First-principles data

According to rev-vdW-DF2, an ordered monolayer of the amine C12H27N (R-NH2 → RNH2*, R = dodecyl) on adsorbate-free Re(0001) surface (remark: not checked against measurements; a small difference, which magnifies errors) has a reaction energy ΔE_r per molecule inserted into the monolayer (from 3.81 to 4.36 molecules/nm², negative if downhill) of -1.2 eV and a reaction energy ΔE_r per molecule inserted into the monolayer (from 4.36 to 5.08 molecules/nm², negative if downhill) of -1.1 eV.

At the rev-vdW-DF2 level, an ordered monolayer of the thiol C8H18S (R-SH → RS* + H*, R = octyl, H* on a surface anion) on bare tetragonal SrTiO3(001), SrO-ended (remark: not checked against measurements; a small difference, which magnifies errors; at one density or more, protons moved, so the layer isn't quite the equation's product) shows a reaction energy ΔE_r per molecule inserted into the monolayer (from 3.30 to 4.95 molecules/nm², negative if downhill) of -1.4 eV.

At the rev-vdW-DF2 level, an ordered monolayer of the alcohol C10H5F17O (R-OH → RO* + ½ H2, R = 1H,1H,2H,2H-perfluorodecyl) on adsorbate-free Au(111) surface (remark: not checked against measurements; without the herringbone reconstruction; a small difference, which magnifies errors) shows a reaction energy ΔE_r per molecule inserted into the monolayer (from 2.29 to 2.75 molecules/nm², negative if downhill) of 0.2 eV and a reaction energy ΔE_r per molecule inserted into the monolayer (from 2.75 to 3.43 molecules/nm², negative if downhill) of 0.2 eV.

According to r2SCAN+rVV10 on rev-vdW-DF2 geometries, an ordered monolayer of the carboxylic acid C13H10O2 (R-COOH → RCOO* + ½ H2, R = biphenyl-4-yl) on adsorbate-free Ag(111) surface (remark: not checked against measurements; a small difference, which magnifies errors) has a reaction energy ΔE_r per molecule inserted into the monolayer (from 3.47 to 3.97 molecules/nm², negative if downhill) of -1.2 eV and a reaction energy ΔE_r per molecule inserted into the monolayer (from 3.97 to 4.63 molecules/nm², negative if downhill) of -2.2 eV.